Calculated properties

DFT (PBEsol) predicts that trigonal GaNbCGe (space group P3m1) (at 1.5 GPa) has a density of states within about 0.2 eV of the Fermi level of 0.425 states/eV per atom. PBE+D3+U predicts that trigonal CuSbCl<sub>2</sub>I<sub>2</sub> (space group P3m1) (at 1 GPa) has a density of states within about 0.2 eV of the Fermi level of 0.378 states/eV per atom. DFT (PBEsol) gives a sheet of Nb2SSe3 a density of states within about 0.2 eV of the Fermi level of 0.800 states/eV per atom. PW91 predicts that a two-dimensional structure of HfSnSe<sub>4</sub> (using the HfSnS<sub>4</sub> cell parameters) (remark: doubtful) has a density of states within about 0.2 eV of the Fermi level of 0.198 states/eV per atom. DFT (PBE) predicts that SrCaVO4 (space group I4mm) (-2.4% uniaxial strain along [001]) has a density of states within about 0.2 eV of the Fermi level of 0.361 states/eV per atom, a spin polarisation near the Fermi level of 83.79 % and a largest spin moment on one atom of 0.714 μB. WC gives Ti3Ni3Al2 (space group Pm) (-2% uniaxial strain along [001]) a density of states within about 0.2 eV of the Fermi level of 0.881 states/eV per atom. r2SCAN meta-GGA predicts that hexagonal LiZrTa (space group P6<sub>3</sub>/mmc) has a density of states within about 0.2 eV of the Fermi level of 1.374 states/eV per atom. optB88-vdW predicts that trigonal Ru<sub>2</sub>PtNi (space group P3m1) (biaxially strained by -0.5% in the (0001) plane) (remark: doubtful: the average over energy may be far from the value at the Fermi level itself, and can even change the other way) has a density of states within about 0.2 eV of the Fermi level of 1.345 states/eV per atom.